Calculated properties

Q: What does DFT (LDA) give for the Cs2Au2Br3Cl3 (110) surface (Fmm2) (slab thickness = 16.1 Å) (remark: doubtful: the k-mesh, or the interpolation on it, may be too coarse)?
A: The ionisation energy is 6.69 eV.

Q: What does DFT (LDA) give for substitutional silicon on the boron site (site 1 of 5) in Al<sub>3</sub>B<sub>5</sub>As<sub>8</sub> (Cm) (dopant: Si, 10%)?
A: The density of electronic states g(E) within roughly 0.4 eV on either side of the Fermi level is 0.133 states/eV per atom.